DFT results

| crystal | space group | method | calculated minimum direct energy gap [eV] | calculated band gap including spin-orbit coupling [eV] |
|---|---|---|---|---|
| Ba1 Co1 Hf4 K3 O12 | P3m1, No. 156 | DFT-HSE06 | 3.24 | 3.23 |